Simulation summary

With DFT (LDA), we obtain for the (110) surface of RuIr in I41/amd (5.4 Å film) (remark: doubtful: it includes the strain energy of another functional's geometry) a surface energy of 3.80 J/m2.